Calculated properties

Within PBEsol on HSE06 geometries, the copper–sulfur complex (Cu$_{\mathrm{i}}$–S$_{\mathrm{O}}$) in monoclinic hafnium(IV) oxide (charge 0, spin 1/2, on the O site with 3 Hf at a mean 2.08 Å, about C1 symmetry, nucleus: Hf with 7 O at 2.08 to 2.25 Å and 1 Cu at 2.84 Å, 2.84 Å from the atom with the most spin) (remark: hardly checked against measurements for such a metal; this charge is never the stable one; the orbital term is left out, and may be large; the isotropic part lacks core polarization) is found to have a Hf-177 isotropic HFCC of -3.51 MHz and a ¹⁷⁷Hf anisotropic hyperfine parameter b (A∥ = a + 2b) of 2.51 MHz.